thermal ALD of Mo on Mo(110) from MoF5, then N2H4, doses: 10 Pa for 2 s then 100 Pa for 10 s, with 5 s purges | a mean-field microkinetic model on r2SCAN+rVV10//rev-vdW-DF2 (worse than guessing on published processes) (remark: this model missed its lab check; saturation is unsure, as dense layers rebuild the surface; no growth of Mo, with solid MoN favoured; that may be false, as this functional puts deposition too far uphill; not yet steady) | net Mo loading per cycle at T = 100 °C: 0.00 atoms/nm²
thermal ALD of Mo₃Si on Si-terminated Mo₃Si(110) using MoCl₄, SiHCl₃ and H₂ in sequence, doses: 10 Pa for 2 s then 100 Pa for 10 s then 100 Pa for 10 s, with 5 s purges | a mean-field microkinetic model on r2SCAN+rVV10//rev-vdW-DF2 (worse than guessing on published processes) (remark: this model missed its lab check; some by-products' volatility is assumed; no growth of Mo3Si; that may be false, as this functional puts deposition too far uphill) | net Mo loading per cycle at T = 100 °C: 0.017 atoms/nm² | net Si loading per cycle at T = 100 °C: 0.034 atoms/nm²
three-pulse thermal ALD process for MoSi₂ with MoBr₄ first, SiCl₄ second and H₂ third on Si-terminated tetragonal MoSi₂(112), doses: 10 Pa for 2 s then 100 Pa for 10 s then 100 Pa for 10 s, with 5 s purges | a mean-field microkinetic model on optB88-vdW//rev-vdW-DF2 (worse than guessing on published processes) (remark: this model missed its lab check; growth from the precursor alone may be false; some by-products' volatility is assumed; no growth of MoSi2; that may be false, as this functional puts deposition too far uphill; not yet steady) | net Mo loading per cycle at T = 300 °C: 0.080 atoms/nm² | net Si loading per cycle at T = 300 °C: 0.00 atoms/nm²